{"formula": "C", "sg": "Fd-3m, No. 227", "case": "neutral native carbon interstitial, 54-atom simulation cell", "xc": "DFT-r2SCAN", "cell spin magnetic moment [μB]": 2}
{"formula": "beta-Sn3N4", "sg": "P63/m", "case": "neutral N vacancy (site 1 of 2), 28-atom cell", "xc": "DFT-PBEsol", "remark": "doubtful", "cell spin magnetic moment [μB]": 0.179, "max. atomic spin moment ms [μB]": 0.007}
{"formula": "MoSTe", "sg": "P3m1, No. 156", "case": "substitutional nitrogen on the sulfur site (site 4 of 4), doped with 25% nitrogen", "xc": "rVV10", "remark": "doubtful", "cell spin magnetic moment [μB]": 0.264, "max. atomic spin moment ms [μB]": 0.083}
{"formula": "15R-SiC", "sg": "R3m, No. 160", "case": "neutral silicon monovacancy (site 2 of 5), 70-atom simulation cell", "xc": "WC", "cell spin magnetic moment [μB]": 2, "max. atomic spin moment ms [μB]": 0.590}
{"formula": "GeSi2O6", "sg": "C2, No. 5", "case": "substitutional bismuth on the germanium site, 1 in every 4 substituted", "xc": "PBE+D3(BJ)", "cell spin magnetic moment [μB]": 1, "max. atomic spin moment ms [μB]": 0.266}
{"formula": "InTeI", "case": "substitutional antimony on the tellurium site in a sheet, doped with 25% antimony", "xc": "DFT (LDA)", "remark": "doubtful", "cell spin magnetic moment [μB]": 0.117, "max. atomic spin moment ms [μB]": 0.034}
{"formula": "BiSbTe2", "sg": "P3m1, No. 156", "case": "substitutional molybdenum on the antimony site (site 3 of 3), 1 in every 9 substituted", "xc": "DFT-PBE", "remark": "doubtful", "cell spin magnetic moment [μB]": 3.061}
{"formula": "LiTl2InF6 (lithium thallium indium fluoride)", "sg": "Fm-3m, No. 225", "case": "substitutional tin on the indium site, 1 in every 4 substituted", "xc": "DFT-PBE", "cell spin magnetic moment [μB]": 1}
{"formula": "perovskite NaMgF3", "sg": "Pnma, No. 62", "case": "neutral fluorine monovacancy (4-fold site), 40-atom simulation cell", "xc": "DFT-PBEsol", "cell spin magnetic moment [μB]": 1, "max. atomic spin moment ms [μB]": 0.018}
{"formula": "ZrS2 (zirconium sulfide)", "case": "neutral sulfur monovacancy in a sheet, with -0.75% equibiaxial in-plane strain applied to a 36-atom cell", "xc": "DFT (LDA)", "remark": "doubtful", "cell spin magnetic moment [μB]": 0.497, "max. atomic spin moment ms [μB]": 0.029}
{"formula": "Hf2SnS6 (hafnium tin sulfide)", "sg": "P-3m1, No. 164", "case": "neutral sulfur monovacancy (site 1 of 3), 36-atom simulation cell", "xc": "r2SCAN+D3(BJ)", "remark": "doubtful: the moment doesn't fit the electron count, so bands are partly filled on this k-mesh", "cell spin magnetic moment [μB]": 1.154, "max. atomic spin moment ms [μB]": 0.157}
{"formula": "KNaLi2Se2 (potassium sodium lithium selenide)", "sg": "P4mm, No. 99", "case": "substitutional bromine on the selenium site (site 1 of 2), 1 in every 8 substituted", "xc": "DFT (LDA)", "remark": "doubtful", "cell spin magnetic moment [μB]": 0.000, "max. atomic spin moment ms [μB]": 0.000}
{"formula": "ordered GaAs0.75P0.25", "sg": "P-43m, No. 215", "case": "neutral phosphorus monovacancy, 32-atom simulation cell", "xc": "PBE+D3", "remark": "doubtful", "cell spin magnetic moment [μB]": 0.327, "max. atomic spin moment ms [μB]": 0.019}
{"formula": "GeSi2N4", "sg": "Imma, No. 74", "case": "neutral germanium monovacancy, 28-atom simulation cell", "xc": "DFT-PBEsol", "remark": "doubtful: the moment doesn't fit the electron count, so bands are partly filled on this k-mesh", "cell spin magnetic moment [μB]": 0.810, "max. atomic spin moment ms [μB]": 0.158}
{"formula": "LaAlH6 (lanthanum aluminum hydride)", "sg": "R-3m, No. 166", "case": "neutral lanthanum monovacancy, 64-atom simulation cell", "xc": "DFT-PBEsol", "remark": "doubtful: the moment doesn't fit the electron count, so bands are partly filled on this k-mesh", "cell spin magnetic moment [μB]": 1.507, "max. atomic spin moment ms [μB]": 0.025}
{"formula": "HfZr2TiO8 (hafnium zirconium titanium oxide)", "sg": "C222, No. 21", "case": "substitutional nitrogen on the oxygen site (next to 1 Hf and 2 Zr), doped with 12.5% nitrogen", "xc": "PBEsol+U", "cell spin magnetic moment [μB]": 1, "max. atomic spin moment ms [μB]": 0.582}
{"formula": "periclase (MgO)", "case": "substitutional copper on the magnesium site, 1 in every 16 substituted", "xc": "DFT-PBEsol", "cell spin magnetic moment [μB]": 0.999, "max. atomic spin moment ms [μB]": 0.602}
{"formula": "1T-HfSe2", "sg": "P-3m1", "case": "Sb substituting for Se, 1 in 18", "xc": "r2SCAN0", "remark": "doubtful", "cell spin magnetic moment [μB]": 1}
{"formula": "Zr3N4", "sg": "I-43d", "case": "neutral Zr vacancy, 28-atom cell", "xc": "DFT-r2SCAN", "cell spin magnetic moment [μB]": 4, "max. atomic spin moment ms [μB]": 0.410}
{"formula": "CuAu-ordered In0.5Al0.5As", "case": "neutral arsenic monovacancy, 32-atom simulation cell", "xc": "SCAN", "remark": "doubtful", "cell spin magnetic moment [μB]": 0.474, "max. atomic spin moment ms [μB]": 0.025}
{"formula": "MgGeBr6", "case": "substitutional iron on the germanium site in a sheet, 1 in every 4 substituted", "xc": "DFT-PBE", "cell spin magnetic moment [μB]": 2, "max. atomic spin moment ms [μB]": 1.897}
{"formula": "zinc-blende BN", "case": "substitutional zinc on the boron site, doped with 12.5% zinc", "xc": "B3LYP", "remark": "doubtful", "cell spin magnetic moment [μB]": 0.030, "max. atomic spin moment ms [μB]": 0.006}
{"formula": "La2YAlO6 (lanthanum yttrium aluminum oxide)", "sg": "R-3, No. 148", "case": "substitutional nitrogen on the oxygen site, doped with 16.7% nitrogen", "xc": "DFT-PBE", "cell spin magnetic moment [μB]": 1, "max. atomic spin moment ms [μB]": 0.596}
{"formula": "WMo3SeTe7", "sg": "P3m1, No. 156", "case": "neutral tellurium monovacancy (site 1 of 7), 36-atom simulation cell", "xc": "rVV10", "cell spin magnetic moment [μB]": 2, "max. atomic spin moment ms [μB]": 0.536}